First-principles data

crystal; symmetry; case; functional; remark; result
rhombohedral BiAlO₃(112̄0); -; 10.7 Å thick film; r2SCAN; -; theoretical bandgap 2.53 eV
TiGeSi(001); P2/c; 12.1 Å thick film; LDA; doubtful: it includes the strain energy of another functional's geometry; surface energy per unit area 2.02 J m⁻²